Calculated properties

We ran r2SCAN on an interface-adjacent O vacancy in the SiO2/4H-SiC(1-100) heterostructure (at a depth of 3.2 Å in amorphous SiO2 from interface 2, 2-fold coordinated by Si) (remark: one site in one model; one charge is only metastable; the same calculation in HSE06 missed its lab check) and found that its +1/0 trap level above the valence band edge of 4H-SiC is -0.85 eV.